{"compound": "a-SiO₂ with Si-CH₃ species at an areal density of 4.1 nm⁻²", "system": "etch step (*O)3Si(CH3) + HF(g) + NH3(g) → (*O)2SiF(CH3) + *OH + NH3(g) (HF breaking the Si-O back bond, with NH3 as the proton's relay), Si center with bond distances of 1.61, 1.64 and 1.66 Å to O and 1.84 Å to C before reaction, 1.66 Å bond cleaved, 1.45 nm² simulation cell", "method": "HSE06-D3(BJ)//r2SCAN+rVV10", "remark": "r2SCAN+rVV10 missed its lab check on barriers; a better way to the gas may need less; may include the release of crowding strain; one patch of a glass that a learned potential made; one site of one small amorphous model", "overall barrier (largest rise from any state to a later one, desorption included) [eV]": 0.77}